Simulation summary

aqueous etch step in which acetic acid breaks the Si-O bond of the SiO$_{2}$ model cluster Si(OH)$_{2}$F-OSiH$_{3}$, 3 added explicit waters, c(etchant) = 1 mol/L, along the associative path
functional: r²SCAN-D4/SMD//B3LYP-D4
remark: this method missed its lab check
Gibbs energy of the reactant complex relative to the separated reactants (25 °C): 8.8 kJ/mol
Gibbs energy of the first intermediate relative to the separated reactants (adduct, 25 °C): 40.3 kJ/mol
Gibbs energy of the second intermediate relative to the separated reactants (adduct, 25 °C): 62.4 kJ/mol
Gibbs energy of the third transition state relative to the separated reactants (Si-O breaks, 25 °C): 73.3 kJ/mol
Gibbs energy of the product complex relative to the separated reactants (25 °C): 39.4 kJ/mol

H$_{3}$PO$_{4}$-assisted hydrolysis of the Si–O bond in the SiO$_{2}$ cluster model Si(OH)$_{3}$-OSi(OH)F$_{2}$ in aqueous solution, 3 added explicit waters, c(etchant) = 1 mol/L, along the associative path
functional: ωB97M-V/SMD//B3LYP-D4
remark: this method missed its lab check
Gibbs energy of the reactant complex relative to the separated reactants (25 °C): -1.6 kJ/mol
Gibbs energy of the first intermediate relative to the separated reactants (adduct, 25 °C): 38.3 kJ/mol
Gibbs energy of the second intermediate relative to the separated reactants (adduct, 25 °C): 74.5 kJ/mol
Gibbs energy of the product complex relative to the separated reactants (25 °C): 15.9 kJ/mol

wet-etch step in which aqueous HF$_{2}$⁻ breaks the Si-H bond of the silicon model cluster SiH$_{2}$(SiH$_{3}$)-H, 3 added explicit waters, c(etchant) = 1 mol/L, along the associative path
functional: r²SCAN-D4/SMD//B3LYP-D4
remark: this method missed its lab check
Gibbs energy of the reactant complex relative to the separated reactants (25 °C): 28.7 kJ/mol
Gibbs energy of the first transition state relative to the separated reactants (Si-F forms and 2 H transfers, 25 °C): 62.1 kJ/mol
Gibbs energy of the intermediate relative to the separated reactants (adduct, 25 °C): 58.5 kJ/mol
Gibbs energy of the second transition state relative to the separated reactants (Si-H breaks and H transfer, 25 °C): 62.3 kJ/mol
Gibbs energy of the product complex relative to the separated reactants (25 °C): -50.8 kJ/mol

Si–N bond-breaking reaction between H$_{3}$PO$_{4}$ and Si(OH)$_{3}$-NH$_{2}$ (silicon nitride in the cluster approximation) under aqueous conditions, 2 added explicit waters, c(etchant) = 1 mol/L, along the associative path
functional: LC-ωPBE-D3(BJ)/SMD//B3LYP-D4
remark: this method missed its lab check
Gibbs energy of the reactant complex relative to the separated reactants (25 °C): -15.7 kJ/mol
Gibbs energy of the first transition state relative to the separated reactants (Si-O forms, 25 °C): -3.5 kJ/mol
Gibbs energy of the intermediate relative to the separated reactants (adduct, 25 °C): -39.6 kJ/mol
Gibbs energy of the second transition state relative to the separated reactants (Si-N breaks, 25 °C): -8.0 kJ/mol
Gibbs energy of the product complex relative to the separated reactants (25 °C): -71.9 kJ/mol

aqueous cleavage of the Ge-O bond of Ge(OH)3-OSiH3 (a cluster model of SiGe's oxide) by acetic acid, 3 added explicit waters, c(etchant) = 1 mol/L, along the associative path
functional: r²SCAN-D4/SMD//B3LYP-D4
remark: this method missed its lab check
Gibbs energy of the reactant complex relative to the separated reactants (25 °C): 14.8 kJ/mol
Gibbs energy of the first intermediate relative to the separated reactants (adduct, 25 °C): 22.8 kJ/mol
Gibbs energy of the second transition state relative to the separated reactants (H transfer, 25 °C): 43.3 kJ/mol
Gibbs energy of the second intermediate relative to the separated reactants (adduct, 25 °C): 41.2 kJ/mol
Gibbs energy of the third transition state relative to the separated reactants (Ge-O breaks, 25 °C): 46.0 kJ/mol
Gibbs energy of the product complex relative to the separated reactants (25 °C): 30.6 kJ/mol

breaking of the Si-N bond by F⁻(aq) in silicon nitride modeled as the cluster Si(NH$_{2}$)$_{2}$F-NHSiH$_{3}$, no further explicit waters, etchant at 1 mol/L, associative path
functional: PBE0-D3(BJ)/SMD//B3LYP-D4
remark: this method missed its lab check; with so few waters the separated reactants lie too high, so the etchant seems too reactive
Gibbs energy of the reactant complex relative to the separated reactants (25 °C): -5.1 kJ/mol
Gibbs energy of the first transition state relative to the separated reactants (Si-F forms, 25 °C): 17.9 kJ/mol
Gibbs energy of the intermediate relative to the separated reactants (adduct, 25 °C): -49.9 kJ/mol
Gibbs energy of the second transition state relative to the separated reactants (Si-N breaks, 25 °C): 71.6 kJ/mol
Gibbs energy of the product complex relative to the separated reactants (25 °C): 42.6 kJ/mol

aqueous cleavage of the Si-C bond of Si(OH)3-CH2Cl (a cluster model of a low-k film, as made or after a plasma) by OH⁻, 3 added explicit waters, c(etchant) = 1 mol/L, along the associative path
functional: PBE0-D3(BJ)/SMD//B3LYP-D4
remark: this method missed its lab check
Gibbs energy of the reactant complex relative to the separated reactants (25 °C): -15.7 kJ/mol
Gibbs energy of the first transition state relative to the separated reactants (Si-O forms and H transfer, 25 °C): 45.6 kJ/mol
Gibbs energy of the intermediate relative to the separated reactants (adduct, 25 °C): 19.5 kJ/mol
Gibbs energy of the second transition state relative to the separated reactants (Si-C breaks and H transfer, 25 °C): 84.8 kJ/mol
Gibbs energy of the product complex relative to the separated reactants (25 °C): -103.3 kJ/mol

the aqueous cleavage of the Si-O bond of Si(OSiH3)F2-OSiH3 (a cluster model of SiO2) by HF, 2 further explicit waters, etchant at 1 mol/L, associative path
functional: ωB97M-V/C-PCM//B3LYP-D4
remark: this method missed its lab check
Gibbs energy of the reactant complex relative to the separated reactants (25 °C): 31.7 kJ/mol
Gibbs energy of the first transition state relative to the separated reactants (Si-F forms and H transfer, 25 °C): 53.8 kJ/mol
Gibbs energy of the first intermediate relative to the separated reactants (adduct, 25 °C): 52.4 kJ/mol
Gibbs energy of the second intermediate relative to the separated reactants (adduct, 25 °C): 40.4 kJ/mol
Gibbs energy of the product complex relative to the separated reactants (25 °C): 60.3 kJ/mol

Si–O bond cleavage in Si(OSiH$_{3}$)$_{3}$-OH (SiO$_{2}$ cluster model) by two HF molecules in aqueous solution, 3 additional explicit water molecules, 1 M preassociated etchant, associative pathway
functional: ωB97M-V/C-PCM//B3LYP-D4
remark: this method missed its lab check
Gibbs energy of the reactant complex relative to the separated reactants (25 °C): 37.8 kJ/mol
Gibbs energy of the first transition state relative to the separated reactants (Si-F forms, 25 °C): 76.6 kJ/mol
Gibbs energy of the first intermediate relative to the separated reactants (adduct, 25 °C): 62.7 kJ/mol
Gibbs energy of the second transition state relative to the separated reactants (2 H transfers, 25 °C): 61.9 kJ/mol
Gibbs energy of the second intermediate relative to the separated reactants (adduct, 25 °C): 36.8 kJ/mol
Gibbs energy of the third transition state relative to the separated reactants (Si-O breaks, 25 °C): 41.7 kJ/mol

H$_{3}$PO$_{4}$-assisted hydrolysis of the Si–O bond in the SiO$_{2}$ cluster model Si(OSiH$_{3}$)(OH)$_{2}$-OSiH$_{3}$ in aqueous solution, 3 added explicit waters, c(etchant) = 1 mol/L, along the associative path
functional: r²SCAN-D4/SMD//B3LYP-D4
remark: this method missed its lab check
Gibbs energy of the reactant complex relative to the separated reactants (25 °C): 15.5 kJ/mol
Gibbs energy of the first transition state relative to the separated reactants (Si-O forms and H transfer, 25 °C): 59.5 kJ/mol
Gibbs energy of the first intermediate relative to the separated reactants (adduct, 25 °C): 52.5 kJ/mol
Gibbs energy of the second intermediate relative to the separated reactants (adduct, 25 °C): 72.4 kJ/mol
Gibbs energy of the product complex relative to the separated reactants (25 °C): 27.7 kJ/mol

Sc–O bond scission in Sc(OH)$_{2}$(H$_{2}$O)-OSc(OH)$_{2}$(H$_{2}$O), a molecular model of Sc$_{2}$O$_{3}$, via acidic hydrolysis with H$_{3}$O⁺ in water, hydrolysis reaction, 3 additional explicit waters, etchant concentration 1 mol/L
functional: r²SCAN-D4/SMD//B3LYP-D4
remark: this method missed its lab check; includes the metal's uptake of water; the metal may hold too few waters; forms with a further bridge, which can be much lower, were left out
Gibbs energy of the reactant complex relative to the separated reactants (25 °C): -111.3 kJ/mol
Gibbs energy of the transition state relative to the separated reactants (Sc-O breaks, 25 °C): -57.7 kJ/mol
Gibbs energy of the product complex relative to the separated reactants (25 °C): -65.1 kJ/mol

oxidative attack of H$_{2}$O$_{2}$ on the Si–Si bond of the SiGe model cluster SiH$_{2}$(OH)-Si(GeH$_{3}$)$_{3}$ in aqueous solution, 3 extra explicit H2O, [etchant] = 1 M, multistep oxidation pathway
functional: LC-ωPBE-D3(BJ)/SMD//B3LYP-D4
remark: this method missed its lab check
Gibbs energy of the reactant complex relative to the separated reactants (25 °C): 23.3 kJ/mol
Gibbs energy of the first intermediate relative to the separated reactants (adduct, 25 °C): 90.7 kJ/mol
Gibbs energy of the second intermediate relative to the separated reactants (adduct, 25 °C): 43.3 kJ/mol
Gibbs energy of the third transition state relative to the separated reactants (Si-O forms, Si-Si breaks, O-O breaks and 2 H transfers, 25 °C): 121.2 kJ/mol
Gibbs energy of the product complex relative to the separated reactants (25 °C): -472.7 kJ/mol

OH⁻-induced cleavage in water of the Ge–Si bond in a Ge(OSiH$_{3}$)(SiH$_{3}$)$_{2}$-SiH$_{3}$ cluster representing SiGe below its native oxide layer, 3 added explicit waters, c(etchant) = 1 mol/L, along the associative path
functional: PBE0-D3(BJ)/SMD//B3LYP-D4
remark: this method missed its lab check
Gibbs energy of the reactant complex relative to the separated reactants (25 °C): 32.2 kJ/mol
Gibbs energy of the first intermediate relative to the separated reactants (adduct, 25 °C): 23.3 kJ/mol
Gibbs energy of the second intermediate relative to the separated reactants (with the bond broken and a new group on the center, 25 °C): 90.7 kJ/mol
Gibbs energy of the third transition state relative to the separated reactants (H transfer, 25 °C): 89.9 kJ/mol
Gibbs energy of the product complex relative to the separated reactants (25 °C): 8.2 kJ/mol

aqueous SiF$_{3}$-OPO(OH)$_{2}$ + OH⁻ reaction (Si–O cleavage, cluster model of phosphosilicate glass), 3 added explicit waters, c(etchant) = 1 mol/L, along the associative path
functional: PBE0-D3(BJ)/SMD//B3LYP-D4
remark: this method missed its lab check
Gibbs energy of the reactant complex relative to the separated reactants (25 °C): -91.3 kJ/mol
Gibbs energy of the first transition state relative to the separated reactants (Si-O forms and H transfer, 25 °C): -81.4 kJ/mol
Gibbs energy of the intermediate relative to the separated reactants (adduct, 25 °C): -129.7 kJ/mol
Gibbs energy of the second transition state relative to the separated reactants (Si-O breaks, 25 °C): -103.9 kJ/mol
Gibbs energy of the product complex relative to the separated reactants (25 °C): -128.7 kJ/mol

aqueous-phase oxidation of the silicon–hydrogen bond in SiH$_{3}$-H by peroxyacetic acid, extra explicit H2O: 3, etchant: 1 mol/L, mechanism: one-step oxidation
functional: r²SCAN-D4/SMD//B3LYP-D4
remark: this method missed its lab check
Gibbs energy of the reactant complex relative to the separated reactants (25 °C): 22.5 kJ/mol
Gibbs energy of the transition state relative to the separated reactants (Si-O forms, H-O forms, Si-H breaks, O-O breaks and H transfer, 25 °C): 91.4 kJ/mol
Gibbs energy of the product complex relative to the separated reactants (25 °C): -393.1 kJ/mol

aqueous H$_{2}$O$_{2}$ oxidation of the Si-Ge bond in a Si(OSiH$_{3}$)$_{3}$-GeH$_{3}$ cluster representing SiGe with a native oxide layer, 3 extra explicit H2O, [etchant] = 1 M, multistep oxidation pathway
functional: ωB97M-V/SMD//B3LYP-D4
remark: this method missed its lab check
Gibbs energy of the reactant complex relative to the separated reactants (25 °C): 34.3 kJ/mol
Gibbs energy of the intermediate relative to the separated reactants (adduct, 25 °C): 100.9 kJ/mol
Gibbs energy of the second transition state relative to the separated reactants (Ge-O forms, Si-Ge breaks, O-O breaks and 2 H transfers, 25 °C): 107.4 kJ/mol
Gibbs energy of the product complex relative to the separated reactants (25 °C): -444.2 kJ/mol